Computed values

## O_i near the SiO2/4H-SiC(1-100) interface, depth 0.1 Å in amorphous SiO2 measured from interface 2, bonds to 1 C and 2 Si in the +2 charge state and to 2 Si in the -2 state
TASK results
remark: one site in one model; its rebonding leaves an atom further out short of a bond; its depth differs with its charge; the same calculation in HSE06 missed its lab check
thermodynamic transition level ε(0/-2) relative to the 4H-SiC valence band maximum: 1.89 eV